{"formula": "In-Ga-Zn oxide (amorphous, 2:1:3 metal atomic ratio)", "case": "O atom (bonded to 2 In and 2 Zn; 2.44 Å from the defect) at an O vacancy holding one H (charge +1; as H on metal; the missing O was bonded to 2 In and 2 Zn; nearest metals In at 1.9 Å, Zn at 1.9 Å, In at 2.4 Å, Zn at 2.4 Å and Zn at 3.7 Å)", "xc": "LAK on r²SCAN geometries", "remark": "such values missed their lab check; a learned potential made the glass", "quadrupole coupling C_Q of ¹⁷O [MHz]": 2.32}
{"formula": "gadolinium-doped tetragonal HfO₂ (space group P42/nmc) with Gd on 6.25% of its cation sites and compensating vacancies on 1.56% of its O sites", "case": "epitaxially strained to the (001) plane of the polar phase at +3% biaxial strain, in its own lowest-energy orientation, single Hf₃₀Gd₂O₆₃ SQS", "xc": "r2SCAN", "remark": "the same calculation in r2SCAN+rVV10 missed its lab check; the tetragonal cell is distorted, and is tetragonal only on average", "mean static permittivity (at fixed strain)": 25.9, "static permittivity normal to the film (at fixed strain, with its fourfold axis in the film's plane)": 27.7, "lowest principal static permittivity (at fixed strain)": 17.5, "middle principal static permittivity (at fixed strain)": 27.2, "highest principal static permittivity (at fixed strain)": 33.1}
{"formula": "rutile titanium dioxide", "case": "titanium-site iron (FeTi), charge -2, spin 2, about D2h symmetry, nucleus: O with 2 Ti at 1.88 Å and 1 Fe at 2.04 Å, 2.04 Å from the atom with the most spin, mean of 2 alike", "xc": "HSE06", "principal ¹⁷O hyperfine value (smallest in size) [MHz]": -9.47, "principal ¹⁷O hyperfine value (middle in size) [MHz]": -9.47, "principal ¹⁷O hyperfine value (largest in size) [MHz]": -12.3, "core-polarization part of the isotropic ¹⁷O hyperfine coupling [MHz]": 0.46}
{"formula": "amorphous Al2O3 with 7.2 OH per nm²", "case": "MoCl5 adsorbed on a full inhibitor layer of iodoethane (bound by EtI + H* → C2H5* + HI; 4.5 per nm²), less one molecule per cell,, 1.11 nm² cell, gas at 10 Pa", "xc": "transition-state theory on optB88-vdW//r²SCAN+rVV10", "remark": "not checked against measurements; a better pose may have been missed; one patch of a glass that a learned potential made; the slab has a lower form; with estimated vibrations", "log10 of the equilibrium fractional coverage by the intact molecule, ignoring reactions (400 °C)": -7.0}
{"formula": "gas-phase reaction SiPh(OMe)3 → Si(OMe)3 + Ph", "xc": "a collision-limit estimate on r²SCAN-D4//PBE0-D3(BJ)", "remark": "not checked against measurements", "log10 of an upper bound on the high-pressure rate constant in s⁻¹ (200 °C)": -25.5, "log10 of an upper bound on the high-pressure rate constant in s⁻¹ (300 °C)": -17.6, "log10 of an upper bound on the high-pressure rate constant in s⁻¹ (400 °C)": -12.1}
{"formula": "gas-phase dissociation W(NtBu)2(NMe2)2 → W(NtBu)(NMe2)2 + NtBu", "xc": "PBE0-D3(BJ)//ωB97X-D3(BJ)", "remark": "not checked against measurements", "bond dissociation energy at 0 K [eV]": 5.41}
{"formula": "amorphous Ta₂O₅ with 4.7 OH per 100 Å² of surface", "case": "reaction Ru(tmm)(CO)3 → Ru(tmm)(CO)2* + CO (Ru(tmm)(CO)3 = tricarbonyl(trimethylenemethane)ruthenium) at a full inhibitor layer of acetic acid (bound by AcOH + OH* → C2H3O2* + H2O; 3.9 per nm²), supercell area 1.27 nm², p_gas = 10 Pa", "xc": "transition-state theory on r²SCAN+rVV10", "remark": "not checked against measurements; an unconfirmed saddle; one patch of a glass that a learned potential made; the reference layer relaxed to a lower form; the slab has a lower form; with estimated vibrations", "Arrhenius activation energy of the reaction from the adsorbed state (250 °C) [eV]": 1.77, "log10 of the prefactor of the reaction from the adsorbed state in s⁻¹ (250 °C)": 13.2, "log10 of the rate constant of the reaction from the adsorbed state in s⁻¹ (250 °C)": -3.9, "log10 of the reverse rate constant in s⁻¹ (250 °C)": 9.0, "log10 of the reaction probability per collision (250 °C)": -14.1}
{"formula": "hydrolytic cleavage of the silicon–oxygen bond of the SiO₂ model compound Si(OH)₃-OSiF₃ by H2O in an aqueous medium", "case": "pure water, 3 explicit water molecules added, via the associative pathway", "xc": "PBE0-D3(BJ)/SMD//B3LYP-D4", "remark": "this method missed its lab check; in ωB97M-V/SMD it lies below a neighboring minimum, so is no barrier from that side", "Gibbs energy of the second transition state relative to the separated reactants (H transfer, 25 °C) [kJ/mol]": 42.3}
{"formula": "Ru(0001)-(2×2) with 0.25 ML of O in hcp sites", "case": "C atom (bonded to H and 2 C, and to O of the surface) of intact adsorbed benzaldehyde, adsorbate coverage of 0.99 per nm²", "xc": "r²SCAN+rVV10", "remark": "a bond of the surface opens", "bond length C-H [Å]": 1.10, "shortest bond length C-C [Å]": 1.51, "longest bond length C-C [Å]": 1.52, "bond length C-O (to the surface) [Å]": 1.45, "height above the adsorbate-free surface's top heavy atom [Å]": 1.3}
{"formula": "clean TiN(100) slab", "case": "C atom (in C4H12NSi; bonded to 3 H and N; one of 2 alike) of the adsorbed product of the step SiMe2(NMe2)2 → SiMe2(NMe2)* + NMe2*, adsorbate coverage of 0.86 per nm²", "xc": "PBEsol ΔSCF on r²SCAN+rVV10 geometries", "remark": "not checked against measurements; the product may have lower forms; the hole is probably overscreened in this small cell", "core-level C 1s binding-energy shift (relative to C bonded to 3 H and N in gaseous SiMe2(NMe2)2, after adding the adsorbate-free surface's work function) [eV]": -1.79}
{"formula": "the gas-phase dissociative ionization e⁻ + InMe2(SiH3) → InMe(SiH3) + CH3⁺ + 2 e⁻", "xc": "ωB97M-V//ωB97X-D3(BJ)", "remark": "not checked against measurements", "thermochemical threshold energy at 0 K [eV]": 12.43}
{"formula": "amorphous ternary oxide containing indium and gallium in a mole ratio of 1 to 2", "case": "O atom (bonded to 3 Ga; 3.10 Å from the defect) at interstitial H (charge +1; as a hydroxyl; nearest metals Ga at 2.5 Å, Ga at 2.6 Å, In at 2.7 Å, Ga at 2.7 Å and In at 2.9 Å)", "xc": "LAK on r²SCAN geometries", "remark": "such values missed their lab check; a learned potential made the glass; includes a lasting rearrangement of the glass", "quadrupole coupling C_Q of ¹⁷O [MHz]": 5.39}